{"formula": "Br4NaTl3", "sg": "Cmmm", "case": "neutral Tl-site vacancy (V_Tl) (site 1 of 2), 32-atom supercell, referenced to the pure elements", "xc": "PET-MAD-S 1.6 (machine-learned potential)", "formation energy [eV]": 1.3}
{"formula": "Pb5S6Sn", "sg": "C2/m", "case": "neutral interstitial Sn (Sn_i), 36-atom supercell, referenced to the pure elements", "xc": "DFT-PBEsol", "formation energy [eV]": 2.4}